Computed values

Si(111)(2×2) + 15.6 Cl/nm², adsorbed on the bare adatom–rest-atom surface, removal of one surface atom as SiCl3(g), surface area of 1.53 nm² per cell by HSE06//r2SCAN+rVV10 (remark: not checked against measurements; a rebuilt layer, which a real surface needn't reach; an upper bound) → removal energy at the easiest site found, with any ligands taken from the surface 1.52 eV
the aqueous cleavage of the Sn-O bond of SnF3-OSi(OH)3 (a cluster model of a silicate of Sn) by HCl, 3 further explicit waters, etchant at 1 mol/L, its parts already together, a path on which the metal first binds the new group by r2SCAN-D4/SMD//B3LYP-D4 (remark: this method missed its lab check; the metal has fewer neighbors than in many solids, so may react far more easily than its film; the metal may hold too few waters; ωB97M-V's barriers on metals are below measured ones; forms with a further bridge, which can be much lower, were left out) → ΔG‡(25 °C, largest rise from reactants or any earlier minimum) 49.3 kJ/mol, log₁₀(k_TST/s⁻¹) per bond (25 °C, [preassociated etchant] = 1 M) 4.1
amorphous In-Ga-Zn-O (In:Ga:Zn = 3:2:1), O atom (neighbours Ga at 1.81 Å (which has 4 O), Ga at 1.87 Å (4 O), Ga at 1.99 Å (5 O); 3.29 Å from the defect) at an O vacancy holding one H (charge +1; as H on metal; the missing O was bonded to 2 In and 1 Ga; nearest metals In at 1.9 Å, In at 2.1 Å, Ga at 2.7 Å, Ga at 3.1 Å and Ga at 3.4 Å) by r2SCAN meta-GGA (remark: not checked against measurements; a learned potential made the glass; without the cell's charged background, about 0.2 eV higher per unit of positive charge; with the core hole its sign may differ) → initial-state O 1s binding energy relative to the average for oxygen in the defect-free film 0.09 eV, change in the atom's initial-state O 1s binding energy on introducing the defect -0.24 eV
bilayer of HfSSe (S-Hf-Se from the bottom) on GaSe with its upper layer shifted 1/6 of the cell's long diagonal from AbbA AbC stacking, planes lettered upward from the bottom, anions in caps, common lattice by strain, AbbA BcA registry at 1/3 by r2SCAN+rVV10 (remark: not checked against measurements) → total-energy difference E_tot − E_tot(AbbA BcA) 43.19 meV per unit cell, vertical separation between the closest atomic planes of neighboring layers 3.505 Å, electrostatic potential difference (vacuum above minus vacuum below) -130.9 mV